harmonic transition-state theory on rev-vdW-DF2 run on cyclo[CCCCCH(O)CH](ads) → CCHCH(O)CCC(ads) on Mo(110) (remark: this method missed its lab check on barriers) finished: log10 of the forward rate constant in s⁻¹ at 200 °C = 9.1, log10 of the forward rate constant in s⁻¹ at 300 °C = 9.9, log10 of the forward rate constant in s⁻¹ at 400 °C = 10.4, lg(k_rev/s⁻¹) at 300 °C = 2.1